crystal  symmetry  theory  248 nm k value of the film  optical constant n of the film at a wavelength of 248 nm
In7Pb2  P-31m  r2SCAN, with independent particles  2.51  0.27